DFT results

We ran HISS on a regular Si-O bond near the interface of SiO2 on GaN(1-100) (1.3 Å into the amorphous SiO2 from interface 1, total charge 0, reaction: Si-O + H2 → Si-H + H-O) (remark: one path at one site in one model; not checked against measurements) and found that its barrier for the forward reaction is 3.12 eV, its activation energy of the reverse reaction is 1.55 eV and its energy of the final state relative to the initial state is 1.57 eV.

We ran DFT-r2SCAN on a regular Hf-O bond near the interface of HfO2/nitrided SiO2 on Si(001) (1.1 Å into the amorphous SiO2 from interface 2, the first interface of SiO2 with HfO2, total charge 0, reaction: Hf-O + H2O → Hf-OH + H-O) (remark: one path at one site in one model; no saddle lies above both ends; not checked against measurements) and found that its barrier for the forward reaction is 2.12 eV.

When silicon dangling bond with two Si neighbors and one O neighbor, near the interface between Si(001) and SiO2 (1.2 Å into the Si from interface 1, total charge 0, reaction: Si-H + H2O → Si-OH + H2) is calculated with RPBE (remark: one path at one site in one model; not checked against measurements), the barrier for the forward reaction is 1.51 eV.

When a Ge dangling bond (backed by two Si and one Ge) near the interface of SiO2 on relaxed Si0.5Ge0.5(001) (0.5 Å into the Si0.5Ge0.5 from interface 2, total charge 0, reaction: Ge• + H2 → Ge-H + H) is calculated with RPBE (remark: one path at one site in one model; the released atom ends up bonded, not free; more than one step, with one saddle converged; the same calculation in HSE06 missed its lab check), the barrier for the forward reaction is 1.75 eV.

When a normal Al-O bond near the interface of amorphous Al2O3 on bixbyite In2O3(001) (0.4 Å into the amorphous Al2O3 from interface 1, total charge 0, reaction: Al-O + H2O → Al-OH + H-O) is calculated with DFT-HSE06 (remark: one path at one site in one model; the bonds that change differ from those named; an end point may not be fully relaxed; the path dips below its start; not checked against measurements), the barrier for the forward reaction is 1.27 eV and the energy of the final state relative to the initial state is 0.34 eV.

We ran DFT-HSE06 on vacant O site near the boundary between non-crystalline HfO2 and non-crystalline SiO2 (0.6 Å into the amorphous HfO2 from interface 2, total charge +1, reaction: H in the O vacancy → the vacancy + H on a nearby anion) (remark: one path at one site in one model; an end point may not be fully relaxed; more than one step, with one saddle converged; the path dips below its start; not checked against measurements) and found that its barrier for the forward reaction is 1.92 eV.

We ran DFT-r2SCAN on a C dangling bond (three Si back bonds) near the interface of SiO2 with the polar faces of 4H-SiC (0.8 Å into the 4H-SiC from interface 2, the C face, (000-1), of 4H-SiC against SiO2, total charge 0, reaction: C• + H2O → C-OH + H) (remark: one path at one site in one model; the released atom ends up bonded, not free; an end point may not be fully relaxed; the path dips below its start; not checked against measurements) and found that its barrier for the forward reaction is 2.94 eV and its energy of the final state relative to the initial state is 2.13 eV.

When a regular O atom near the interface of amorphous Al2O3 on β-Ga2O3(-201) (1.9 Å into the amorphous Al2O3 from interface 2, total charge +1, reaction: O-H → H on another O, sought towards the channel's middle) is calculated with HISS (remark: one path at one site in one model; an end point may not be fully relaxed; not checked against measurements), the barrier for the forward reaction is 0.19 eV, the activation energy of the reverse reaction is 0.16 eV and the energy of the final state relative to the initial state is 0.03 eV.

We ran HSE06+D3(BJ) on a regular B-N bond near the interface of h-BN on monolayer WSe2 (1.9 Å into the h-BN from interface 1, total charge 0, reaction: among the atoms of B-N + H2, a step that breaks H-H and forms B-H and N-H) (remark: one path at one site in one model; a more direct path may be much lower; may include a change elsewhere in the stack; not checked against measurements) and found that its barrier for the forward reaction is 1.81 eV and its activation energy of the reverse reaction is 0.51 eV.

When a Si dangling bond back-bonded to three N atoms near the interface of Si3N4 on the polar faces of Al0.25Ga0.75N (1.0 Å into the amorphous Si3N4 from interface 2, the N face, (000-1), of Al0.25Ga0.75N against Si3N4, total charge 0, reaction: Si-H → bare Si + H on a nearby anion) is calculated with HISS (remark: one path at one site in one model; a route with other bond changes is lower; not checked against measurements), the barrier for the forward reaction is 3.14 eV and the activation energy of the reverse reaction is 1.39 eV.

We ran RPBE on regular Ga-O bond near the a-HfO2/a-InGa3Zn2O8 interface (2.2 Å into the amorphous InGa3Zn2O8 from interface 1, total charge 0, reaction: Ga-O + NH3 → Ga-NH2 + H-O) (remark: one path at one site in one model; more than one step, with one saddle converged; no saddle lies above both ends; not checked against measurements) and found that its barrier for the forward reaction is 0.91 eV.

We ran r²SCAN+rVV10 on an O vacancy near the interface of SiO2 on polar Al0.25Ga0.75N surfaces (1.0 Å into the amorphous SiO2 from interface 1, the metal face, (0001), of Al0.25Ga0.75N against SiO2, total charge 0, reaction: the O vacancy + H2 → 2 H on its cations) (remark: one path at one site in one model; the reactants have a lower arrangement; not checked against measurements) and found that its barrier for the forward reaction is 0.41 eV and its energy of the final state relative to the initial state is -0.90 eV.

We ran DFT-HSE06 on a Ge dangling bond backed by two Si and one Ge near the interface of SiO2 on relaxed Si0.75Ge0.25(001) (0.9 Å into the Si0.75Ge0.25 from interface 1, total charge +1, reaction: Ge-H + H in a bond of the channel → bare Ge + H2) (remark: one path at one site in one model; this method missed its lab check) and found that its barrier for the forward reaction is 1.11 eV, its activation energy of the reverse reaction is 0.42 eV and its energy of the final state relative to the initial state is 0.69 eV.

We ran HISS on an AsGaIn≡As• centre near the interface of Al2O3 on As-terminated In0.5Ga0.5As(001) (1.3 Å into the In0.5Ga0.5As from interface 1, the upper As-terminated (001) face of In0.5Ga0.5As against Al2O3, total charge +1, reaction: As-H + H on an anion → bare As + H2) (remark: one path at one site in one model; the reactants have a lower arrangement; a lower spin state wasn't relaxed; not checked against measurements) and found that its barrier for the forward reaction is 1.15 eV and its energy of the final state relative to the initial state is -0.26 eV.

We ran RPBE on a Ge_2Si≡Ge• centre near the interface of SiO2 on relaxed Si0.25Ge0.75(001) (0.5 Å into the Si0.25Ge0.75 from interface 2, total charge 0, reaction: Ge• + H2 → Ge-H + H) (remark: one path at one site in one model; the released atom ends up bonded, not free; the reactants have a lower arrangement; the same calculation in HSE06 missed its lab check) and found that its barrier for the forward reaction is 0.21 eV and its energy of the final state relative to the initial state is -0.54 eV.

When a regular In–O bond near the a-SiO2/a-InGaZnO4 interface (model 2) (0.4 Å into the amorphous SiO2 from interface 1, total charge 0, reaction: among the atoms of In-O + HCl, a step that breaks In-O, In-O and In-O and forms In-O, In-O, In-Cl and Zn-O) is calculated with DFT-r2SCAN (remark: one path at one site in one model; a more direct path may be much lower; an end point may not be fully relaxed; may include a change elsewhere in the stack; not checked against measurements), the barrier for the forward reaction is 0.58 eV and the activation energy of the reverse reaction is 0.56 eV.